{"formula": "rhombohedral Hf₃Co₄Zn", "sg": "R3̄m", "xc": "GAM", "remark": "doubtful: it includes the strain energy of another functional's geometry", "formation energy [eV/atom]": -0.19}
{"formula": "SrRuTeO6", "sg": "P312", "xc": "DFT (PBEsol)", "remark": "without LO-TO splitting", "highest zone-center phonon frequency [cm-1]": 659}
{"formula": "triclinic Zn₂SnSiBiAs₃", "sg": "P1", "xc": "r²SCAN+SOC", "volume [Å³/atom]": 25.4}
{"formula": "tetragonal MgHfPd", "sg": "P4/nmm", "xc": "SevenNet-l3i5 (machine-learned potential)", "formation energy [eV/atom]": -0.53}
{"formula": "anti-Ruddlesden-Popper Na₄OI₂", "xc": "DFT-LDA", "calculated smallest direct gap [eV]": 2.243}
{"formula": "orthorhombic Mn₄Zn₃GaPb₄", "sg": "Amm2", "xc": "DFT (PBEsol)", "remark": "not the ground state", "volume [Å³/atom]": 17.8}
{"formula": "monoclinic SrTaP₂O₈", "sg": "C2/m", "case": "+2% (001) biaxial strain, out-of-plane dimension fixed", "xc": "DFT (PBEsol)", "remark": "without LO-TO splitting", "highest zone-center phonon frequency [cm-1]": 1160}
{"formula": "cubic CaZrZnGa", "sg": "F4̄3m", "xc": "DFT (PBEsol)", "lowest optical phonon at the zone centre (negative if imaginary) [cm⁻¹]": 125.7, "electrons' mean free path at 300 K [nm]": 2.686}
{"formula": "trigonal ZrSn₂O₆", "sg": "P3̄1m", "xc": "DFT (PBEsol)", "elastic constant C33 [GPa]": 224.1, "elastic constant C44 [GPa]": 126.9, "Poisson's ratio (Hill average)": 0.289, "longitudinal speed of sound in a polycrystal [km/s]": 7.054, "transverse speed of sound in a polycrystal [km/s]": 3.845, "elastic Debye temperature [K]": 554.5}
{"formula": "cubic LaAlH₆", "sg": "Fm3̄m", "xc": "PBEsol+SOC", "formation energy [eV/atom]": -0.06}
{"formula": "Ag2NiGeS4", "sg": "I-4", "xc": "r²SCAN+rVV10", "net magnetic moment [μB/atom]": 0.25}
{"formula": "tetragonal InAl₂PAs₂", "sg": "I4̄m2", "xc": "GFN1-xTB (tight binding)", "elastic constant C44 [GPa]": 14.24, "Poisson's ratio (Hill average)": 0.378, "Vickers hardness (empirical estimate) [GPa]": 2.605, "longitudinal speed of sound in a polycrystal [km/s]": 4.593, "transverse speed of sound in a polycrystal [km/s]": 2.037, "elastic Debye temperature [K]": 239.7}
{"formula": "InGa2AlAs4", "sg": "R3m", "xc": "AM05", "volume [Å³/atom]": 24.2}
{"formula": "rhombohedral Ga₃AlN₂Sb₂", "sg": "R3m", "xc": "HSE06 hybrid DFT", "formation energy [eV/atom]": 0.15}
{"formula": "hexagonal Ti₂PtCuAl₂", "sg": "P6̄m2", "xc": "EAM (force field)", "bulk modulus [GPa]": 94}
{"formula": "tetragonal CaMg₂Ag₂", "sg": "I4/mmm", "case": "(100) in-plane biaxial strain of +2%", "xc": "vdW-DF2", "lowest optical phonon at the zone centre (negative if imaginary) [cm⁻¹]": 65.28}